Computed values

Q: What does HSE06 give for a Si atom (bonded to 3 Si at 2.28 to 2.38 Å; 0.0 Å from the defect's centre; 1.4 Å into the Si from the interface) at a Si dangling bond (backed by three Si, a model of the Pb1 centre) (charge +1; 1.4 Å into the Si from the interface) in a stack of SiO2 on Si(001) under 1.5% biaxial tension (remark: one small model of the interface)?
A: The IAO-derived net atomic charge q(Si) in the ground state is 0.14 e.